At the DFT (PBE) level, Nb substituting for Mo in Na2MoO4 (I41/amd) (1 in 4) shows a substitution energy E_sub of 0.85 eV. According to PBE+D3(BJ), an As-on-S substitution (AsS) in Hf2SSeTe2 (P3m1) (1 in 4) has a substitution energy E_sub of 2.02 eV.